| Formula | Case | Method | Remark | net areal density of Rh atoms added per cycle at 100 °C [atoms/nm²] |
|---|---|---|---|---|
| plasma-free ALD of Rh metal on Rh(211) with [RhCl(CO)$_2$]2 and Si$_2$H$_6$ | doses: 10 Pa for 2 s then 100 Pa for 10 s, with 5 s purges | a mean-field microkinetic model on rev-vdW-DF2 (worse than guessing on published processes) | this model missed its lab check; every site acts as a step edge in the model; the model has no sink for the precursor's carbon, so any that stays limits growth; some by-products' volatility is assumed; saturation is unsure, as dense layers rebuild the surface; by-products leave only because the model's crowding weakens their binding; unlimited, CVD-like growth from an endless supply of gas, with solid Rh2Si favoured | 43 |